First-principles data

Co2FeSi in #123 by PBEsol+DMFT -> maximum dynamically screened moment of a d shell in the paramagnetic state 2.363 μ_B, max. d-shell μ_inst 2.612 μ_B
PdPtSb2 in P-3m1 by PBEsol+DMFT -> maximum dynamically screened moment of a d shell in the paramagnetic state 0.025 μ_B, max. d-shell μ_inst 0.712 μ_B, ratio of the quasiparticle effective mass to the band mass 1.010
L12 TiAl3 by PBEsol+DMFT -> maximum dynamically screened moment of a d shell in the paramagnetic state 0.175 μ_B, max. d-shell μ_inst 1.655 μ_B
InNiGe in F-43m by PBEsol+DMFT -> maximum dynamically screened moment of a d shell in the paramagnetic state 0.037 μ_B, max. d-shell μ_inst 0.957 μ_B, ratio of the quasiparticle effective mass to the band mass 1.103
TiCr2 in #227, In replacing Ti, 1/8 substitution by PBEsol+DMFT -> maximum dynamically screened moment of a d shell in the paramagnetic state 0.132 μ_B, max. d-shell μ_inst 1.987 μ_B
Cr4NiGaS8 in #119, neutral Ga-on-Cr antisite, 28-atom simulation cell by PBEsol+DMFT -> maximum dynamically screened moment of a d shell in the paramagnetic state 3.093 μ_B, max. d-shell μ_inst 3.318 μ_B
Ta3NbN5 in #8 by PBEsol+DMFT -> maximum dynamically screened moment of a d shell in the paramagnetic state 0.041 μ_B, max. d-shell μ_inst 1.562 μ_B, ratio of the quasiparticle effective mass to the band mass 1.024
FePt12In3 in #123 by PBEsol+DMFT -> maximum dynamically screened moment of a d shell in the paramagnetic state 2.928 μ_B, max. d-shell μ_inst 3.059 μ_B
WMo2O8 in #164, atomically thin sheet, layer number N = 1 by PBEsol+DMFT -> maximum dynamically screened moment of a d shell in the paramagnetic state 0.109 μ_B, max. d-shell μ_inst 1.598 μ_B, ratio of the quasiparticle effective mass to the band mass 1.067
Ba2ScRuO6 in #225, neutral Sc self-interstitial, 30-atom simulation cell by PBEsol+DMFT (remark: not the ground state) -> maximum dynamically screened moment of a d shell in the paramagnetic state 2.353 μ_B, max. d-shell μ_inst 2.665 μ_B
Ti2C in Pnma by PBEsol+DMFT -> maximum dynamically screened moment of a d shell in the paramagnetic state 0.106 μ_B, max. d-shell μ_inst 1.571 μ_B, ratio of the quasiparticle effective mass to the band mass 1.139
RuFeAl2 in #225, (110) surface plane, 4.1-Å-thick slab by PBEsol+DMFT -> maximum dynamically screened moment of a d shell in the paramagnetic state 2.246 μ_B, max. d-shell μ_inst 2.520 μ_B
D019 Ni3In by PBEsol+DMFT -> maximum dynamically screened moment of a d shell in the paramagnetic state 0.178 μ_B, max. d-shell μ_inst 1.003 μ_B
PdPS in #198, neutral S vacancy, 24-atom simulation cell by PBEsol+DMFT -> maximum dynamically screened moment of a d shell in the paramagnetic state 0.068 μ_B, max. d-shell μ_inst 0.904 μ_B
MnPd2In in Fm-3m, (110) surface, 4.5 Å film by PBEsol+DMFT -> maximum dynamically screened moment of a d shell in the paramagnetic state 4.145 μ_B, max. d-shell μ_inst 4.204 μ_B
Rh4CoAl5 in #123, (110) surface plane, 8.3-Å-thick slab by PBEsol+DMFT -> maximum dynamically screened moment of a d shell in the paramagnetic state 0.374 μ_B, max. d-shell μ_inst 1.420 μ_B, ratio of the quasiparticle effective mass to the band mass 1.276